First-principles data

At the PBEsol level, the H adatom on the (111) surface of cobalt metal (Fm-3m, No. 225) ((332) vicinal, unreconstructed, terrace width 11.3 Å, close-packed B-type step with a triangular microfacet, H in the step fcc-hollow site at 7.3 Å of step per H, coordinated to 1 Co at the base of the step and 2 Co on the terrace) shows a magnetic moment on the H atom of 0.0 Bohr magnetons.